PET-OMat-S (machine-learned potential) predicts that AgCu3Ni2 (Pm) (remark: without LO-TO splitting) has a highest phonon wavenumber at q = 0 (without LO–TO splitting) of 267 cm-1.